formula & case & functional & remark & result \\
\hline
non-crystalline In–Ga–Zn oxide with [In]:[Ga]:[Zn] = 3:1:2 & In atom (bonded to 5 O at 2.06 to 2.19 Å), defect-free, melt-quenched sample 1 & r2SCAN & such values missed their lab check, which had only other elements; a learned potential made the glass & indium-115 quadrupolar coupling C_Q 130 MHz; asymmetry parameter η of the electric field gradient tensor 0.85 \\
non-crystalline In–Ga–Zn oxide with [In]:[Ga]:[Zn] = 3:2:1 & In atom (bonded to 5 O; to 6 O without the defect; 2.38 Å from the defect) at an O vacancy (charge +2; the missing O was bonded to 3 In and 1 Ga; nearest metals Ga at 2.1 Å, In at 2.3 Å, In at 2.4 Å, In at 2.8 Å and Zn at 2.9 Å) & HSE06 on r2SCAN geometries & such values missed their lab check, which had only other elements; a learned potential made the glass; includes a lasting rearrangement of the glass & indium-115 quadrupolar coupling C_Q 219 MHz \\
am-In2O3 & In atom (bonded to 6 O; 3.84 Å from the defect) at an O vacancy holding one H (charge +1; as H on metal; the missing O was bonded to 3 In; nearest metals In at 1.9 Å, In at 2.3 Å, In at 2.4 Å, In at 3.4 Å and In at 4.0 Å) & LAK on r2SCAN geometries & such values missed their lab check, which had only other elements; a learned potential made the glass & indium-115 quadrupolar coupling C_Q -192 MHz \\
am-InGaZnO4 & In atom (bonded to 6 O; to 5 O without the defect; 3.77 Å from the defect) at an O vacancy holding one H (charge -1; as H on metal; the missing O was bonded to 2 In, 1 Ga and 1 Zn; nearest metals In at 1.6 Å, In at 2.0 Å, Zn at 2.2 Å, Ga at 3.3 Å and Ga at 3.4 Å) & LAK on r2SCAN geometries & such values missed their lab check, which had only other elements; a learned potential made the glass; metals trap two of the electrons, and in HSE06 such forms are almost never as stable as charge +1 & indium-115 quadrupolar coupling C_Q 272 MHz \\
non-crystalline In–Ga–Zn oxide with [In]:[Ga]:[Zn] = 10:1:1 & In atom (bonded to 6 O; 2.57 Å from the defect) at interstitial H (charge -1; as a hydroxyl; nearest metals In at 2.6 Å, Ga at 2.7 Å, In at 2.7 Å, In at 3.1 Å and Zn at 3.2 Å) & LAK on r2SCAN geometries & such values missed their lab check, which had only other elements; a learned potential made the glass; metals trap two of the electrons, and in HSE06 such forms are almost never as stable as charge +1; includes a lasting rearrangement of the glass; the sign means little, as η is near 1 & indium-115 quadrupolar coupling C_Q 148 MHz \\
amorphous In-Ga-Zn oxide (In:Ga:Zn = 4:1:1) & In atom (bonded to 5 O at 2.08 to 2.18 Å), defect-free, quenched sample 1 & r2SCAN & such values missed their lab check, which had only other elements; a learned potential made the glass; the sign means little, as η is near 1 & indium-115 quadrupolar coupling C_Q 175 MHz; asymmetry parameter η of the electric field gradient tensor 0.93 \\
non-crystalline In–Ga–Zn oxide with [In]:[Ga]:[Zn] = 1:1:2 & In atom (bonded to 6 O at 2.05 to 2.48 Å), defect-free, melt-quenched sample 5 & HSE06 on r2SCAN geometries & such values missed their lab check, which had only other elements; a learned potential made the glass & indium-115 quadrupolar coupling C_Q 86 MHz \\
amorphous In-Ga-Zn oxide (In:Ga:Zn = 2:2:1) & In atom (bonded to 5 O at 2.04 to 2.42 Å), defect-free, quenched sample 5 & r2SCAN & such values missed their lab check, which had only other elements; a learned potential made the glass & indium-115 quadrupolar coupling C_Q -341 MHz; asymmetry parameter η of the electric field gradient tensor 0.54 \\
non-crystalline In–Ga–Zn oxide with [In]:[Ga]:[Zn] = 4:2:3 & In atom (bonded to 6 O; 2.21 Å from the defect) at an O vacancy (charge +2; the missing O was bonded to 2 In, 1 Ga and 1 Zn; nearest metals Zn at 2.0 Å, In at 2.2 Å, Ga at 2.3 Å, In at 2.6 Å and Zn at 3.1 Å) & LAK on r2SCAN geometries & such values missed their lab check, which had only other elements; a learned potential made the glass & indium-115 quadrupolar coupling C_Q -259 MHz \\
a-InZnO (In:Zn = 2:1) & In atom (bonded to 6 O at 2.11 to 2.44 Å), defect-free, melt-quenched sample 2 & LAK on r2SCAN geometries & such values missed their lab check, which had only other elements; a learned potential made the glass & indium-115 quadrupolar coupling C_Q 299 MHz \\
amorphous In-Ga-Zn oxide (In:Ga:Zn = 5:1:6) & In atom (bonded to 4 O; 3.77 Å from the defect) at interstitial H (charge +1; as a hydroxyl; nearest metals In at 2.5 Å, In at 2.7 Å, In at 2.7 Å, Zn at 2.8 Å and Zn at 3.0 Å) & LAK on r2SCAN geometries & such values missed their lab check, which had only other elements; a learned potential made the glass & indium-115 quadrupolar coupling C_Q 302 MHz \\
amorphous In-Ga oxide (In:Ga = 1:1) & In atom (bonded to 6 O; 2.38 Å from the defect) at interstitial H (charge -1; as a hydroxyl; nearest metals In at 2.4 Å, In at 2.5 Å, Ga at 2.8 Å, In at 2.9 Å and In at 3.0 Å) & HSE06 on r2SCAN geometries & such values missed their lab check, which had only other elements; a learned potential made the glass; it may ionize in a larger cell; metals trap two of the electrons, and in HSE06 such forms are almost never as stable as charge +1; includes a lasting rearrangement of the glass & indium-115 quadrupolar coupling C_Q -144 MHz \\
a-InZnO (In:Zn = 1:1) & In atom (bonded to 5 O and 1 H; to 5 O without the defect; 1.94 Å from the defect) at interstitial H (charge -1; as H on metal; nearest metals Zn at 1.6 Å, In at 1.9 Å, Zn at 2.4 Å, Zn at 2.7 Å and In at 2.8 Å) & r2SCAN & such values missed their lab check, which had only other elements; a learned potential made the glass; usually not the lowest form at this charge & indium-115 quadrupolar coupling C_Q 95 MHz; asymmetry parameter η of the electric field gradient tensor 0.84 \\
amorphous In-Zn oxide (In:Zn = 5:1) & In atom (bonded to 5 O at 2.04 to 2.18 Å), defect-free, quenched sample 1 & r2SCAN & such values missed their lab check, which had only other elements; a learned potential made the glass & indium-115 quadrupolar coupling C_Q -232 MHz; asymmetry parameter η of the electric field gradient tensor 0.83 \\
non-crystalline In–Ga–Zn oxide with [In]:[Ga]:[Zn] = 3:1:1 & In atom (bonded to 6 O; 3.88 Å from the defect) at an O vacancy (charge +2; the missing O was bonded to 2 In, 1 Ga and 1 Zn; nearest metals Zn at 2.1 Å, In at 2.4 Å, Ga at 2.5 Å, In at 2.7 Å and Zn at 3.3 Å) & LAK on r2SCAN geometries & such values missed their lab check, which had only other elements; a learned potential made the glass; includes a lasting rearrangement of the glass & indium-115 quadrupolar coupling C_Q 127 MHz \\
non-crystalline In–Ga–Zn oxide with [In]:[Ga]:[Zn] = 2:1:1 & In atom (with a share of the trapped electrons; neighbours O at 2.11, 2.20, 2.32 and 2.56 Å; nearest metal In at 2.90 Å; 4.99 Å from the defect) at an O vacancy holding one H (charge -1; as H on metal; the missing O was bonded to 3 In and 1 Zn; nearest metals Zn at 1.9 Å, In at 2.2 Å, In at 2.2 Å, In at 2.8 Å and Zn at 3.5 Å) & LAK on r2SCAN geometries & such values missed their lab check, which had only other elements; a learned potential made the glass; it may ionize in a larger cell; metals trap two of the electrons, and in HSE06 such forms are almost never as stable as charge +1 & indium-115 quadrupolar coupling C_Q -346 MHz; asymmetry parameter η of the electric field gradient tensor 0.51 \\
a-InGaO (In:Ga = 1:2) & In atom (bonded to 5 O; to 6 O without the defect; 2.93 Å from the defect) at interstitial H (charge -1; as H on metal; nearest metals Ga at 1.5 Å, Ga at 2.1 Å, In at 2.8 Å, Ga at 2.8 Å and In at 2.9 Å) & LAK on r2SCAN geometries & such values missed their lab check, which had only other elements; a learned potential made the glass; usually not the lowest form at this charge; the sign means little, as η is near 1 & indium-115 quadrupolar coupling C_Q -234 MHz \\
non-crystalline In–Ga–Zn oxide with [In]:[Ga]:[Zn] = 2:1:3 & In atom (neighbours O at 2.11, 2.23, 2.24, 2.25 and 2.62 Å; H at 1.73 Å; nearest metal Ga at 3.12 Å; 1.73 Å from the defect) at interstitial H (charge -1; as H on metal; nearest metals In at 1.7 Å, Ga at 2.6 Å, Zn at 2.7 Å, Ga at 2.8 Å and Zn at 3.1 Å) & r2SCAN & such values missed their lab check, which had only other elements; a learned potential made the glass; usually not the lowest form at this charge; includes a lasting rearrangement of the glass & indium-115 quadrupolar coupling C_Q -470 MHz; asymmetry parameter η of the electric field gradient tensor 0.39 \\
a-InGaO (In:Ga = 3:1) & In atom (bonded to 6 O; 3.69 Å from the defect) at interstitial H (charge +1; as a hydroxyl; nearest metals In at 2.7 Å, In at 2.8 Å, In at 2.8 Å, Ga at 3.0 Å and In at 3.2 Å) & r2SCAN & such values missed their lab check, which had only other elements; a learned potential made the glass; includes a lasting rearrangement of the glass & indium-115 quadrupolar coupling C_Q 147 MHz; asymmetry parameter η of the electric field gradient tensor 0.77 \\
non-crystalline In–Ga–Zn oxide with [In]:[Ga]:[Zn] = 2:1:2 & In atom (bonded to 6 O; 2.78 Å from the defect) at an O vacancy holding one H (charge -1; as H on metal; the missing O was bonded to 3 In and 1 Ga; nearest metals Ga at 1.6 Å, In at 2.2 Å, In at 2.4 Å, In at 2.5 Å and Ga at 3.4 Å) & r2SCAN & such values missed their lab check, which had only other elements; a learned potential made the glass; it may ionize in a larger cell; metals trap two of the electrons, and in HSE06 such forms are almost never as stable as charge +1; includes a lasting rearrangement of the glass & indium-115 quadrupolar coupling C_Q -209 MHz; asymmetry parameter η of the electric field gradient tensor 0.67 \\
non-crystalline In–Ga–Zn oxide with [In]:[Ga]:[Zn] = 5:1:3 & In atom (bonded to 6 O at 2.12 to 2.48 Å), defect-free, melt-quenched sample 2 & HSE06 on r2SCAN geometries & such values missed their lab check, which had only other elements; a learned potential made the glass & indium-115 quadrupolar coupling C_Q -168 MHz \\
a-InGaO (In:Ga = 1:5) & In atom (bonded to 6 O; 2.57 Å from the defect) at interstitial H (charge +1; as a hydroxyl; nearest metals In at 2.4 Å, Ga at 2.5 Å, In at 2.6 Å, Ga at 3.0 Å and Ga at 3.4 Å) & LAK on r2SCAN geometries & such values missed their lab check, which had only other elements; a learned potential made the glass & indium-115 quadrupolar coupling C_Q 158 MHz \\
non-crystalline In–Ga–Zn oxide with [In]:[Ga]:[Zn] = 1:3:2 & In atom (bonded to 5 O at 2.09 to 2.30 Å), defect-free, melt-quenched sample 3 & r2SCAN & such values missed their lab check, which had only other elements; a learned potential made the glass; the sign means little, as η is near 1 & indium-115 quadrupolar coupling C_Q 183 MHz; asymmetry parameter η of the electric field gradient tensor 0.91 \\